Calculated properties

We ran LDA on Zr₂Pd₄ZnAl (P-3m1, trigonal) and found that its electronic density of states near the Fermi level (within about 0.2 eV) is 0.644 states/eV per atom.
We ran MS1 on Sc₄S (R-3m, rhombohedral) (external pressure of 2 GPa) and found that its electronic density of states near the Fermi level (within about 0.2 eV) is 1.214 states/eV per atom.
We ran MS2 on LaPd2Al (R-3m) and found that its electronic density of states near the Fermi level (within about 0.2 eV) is 0.549 states/eV per atom and its mean Fermi speed is 5.346 10⁵ m/s.
We ran BLYP on CrAu₅ (Cmmm, orthorhombic) (with the lattice vectors of WAu₅) and found that its electronic density of states near the Fermi level (within about 0.2 eV) is 0.383 states/eV per atom, its spin polarization ratio near the Fermi energy is -0.20 % and its maximum site-projected spin moment is 3.598 μ_B.
We ran r2SCAN+SOC on ScPtZn2 (Fm-3m) and found that its electronic density of states near the Fermi level (within about 0.2 eV) is 0.326 states/eV per atom and its mean Fermi speed is 6.632 10⁵ m/s.
We ran MS2 on HfTi₂Si₆ (C222, orthorhombic) and found that its electronic density of states near the Fermi level (within about 0.2 eV) is 0.388 states/eV per atom.
When ordered NbAs₀.₂₅P₀.₇₅ (C2, monoclinic) ((001)-plane biaxial strain: +0.75%) is calculated with HSE06, the electronic density of states near the Fermi level (within about 0.2 eV) is 0.083 states/eV per atom, the strain energy per atom is 2.547 meV atom⁻¹ and the mean biaxial stress (tension positive) is 3.321 GPa.
We ran r2SCAN on L12 VRh₃ (-1.2% axial strain in the [001] direction) and found that its electronic density of states near the Fermi level (within about 0.2 eV) is 0.552 states/eV per atom, its mean Fermi speed is 5.128 10⁵ m/s, its strain energy per atom is 1.952 meV atom⁻¹ and its uniaxial stress (+ tensile, − compressive) is -3.908 GPa.
When AuAgIn₄ (P2/m, monoclinic) (with the lattice vectors of AuAgSn₄) is calculated with HSE06, the electronic density of states near the Fermi level (within about 0.2 eV) is 0.352 states/eV per atom.
When LaCuPb (P6₃mc, hexagonal) is calculated with WC, the electronic density of states near the Fermi level (within about 0.2 eV) is 0.195 states/eV per atom.
We ran WC on Cu3Au-type TiPt₃ and found that its electronic density of states near the Fermi level (within about 0.2 eV) is 0.431 states/eV per atom and its mean Fermi speed is 2.549 10⁵ m/s.
We ran r2SCAN on InAuNiSn (P3m1, trigonal) and found that its electronic density of states near the Fermi level (within about 0.2 eV) is 0.482 states/eV per atom, its mean Fermi speed is 7.925 10⁵ m/s, its isotropically averaged Drude plasma energy is 7.026 eV, its bare in-plane plasma frequency ω_p,ab is 7.805 eV, its ħω_p,c is 5.127 eV and its orientation-averaged ρλ product is 9.261 10⁻¹⁶ Ω m².